Simulation summary

According to HISS, an O vacancy with 2 N in place of 2 O beside it near the interface of orthorhombic Hf0.5Zr0.5O2(100) on amorphous SiO2 (orthorhombic Hf$_{0.5}$Zr$_{0.5}$O$_2$ side, distance to interface 1 = 0.7 Å) (remark: one site in one model; a lower state of another sort isn't counted; involves a charge at which two N have bonded as N2 or its anion; the defect moves or rebonds away from this site; includes a wider rearrangement of the stack; not checked against measurements) has a passivation reaction energy (negative if exothermic) exchanging atoms with N2 molecules and O2 molecules (Fermi level at mid-gap of orthorhombic Hf0.5Zr0.5O2) of 6.37 eV.

At the r²SCAN level, an O vacancy with 2 neighboring O replaced by 2 N, near the a-HfO$_2$/a-In$_2$O$_3$ interface (a-In$_2$O$_3$ side of interface 1, d = 6.5 Å) (remark: one site in one model; a lower structure may be missing; involves a charge at which two N have bonded as N2 or its anion; the defect moves or rebonds away from this site; includes a wider rearrangement of the stack; not checked against measurements) shows a ΔE$_{pass}$ vs. gas-phase N$_2$ and O$_2$ molecules, negative if exothermic, E$_F$ at the mid-gap of a-In$_2$O$_3$ of 1.23 eV.